formula  case  functional  Sc–C distance (bond broken in the reaction) [Å]  scandium-carbon bond order from Mayer analysis for the bond that the reaction breaks  Al–H distance (bond broken in the reaction) [Å]  aluminum-hydrogen bond order from Mayer analysis for the bond that the reaction breaks  r_Sc–H (bond formed during the reaction) [Å]  Mayer bond order (MBO) of the Sc–H bond created during the reaction
reactant complex of the gas-phase ligand exchange ScCp2Cl + AlH3 → ScHCpCl + AlH2Cp  singlet  ωB97X-D3(BJ)  2.43  1.96  1.66  0.56  1.98  0.39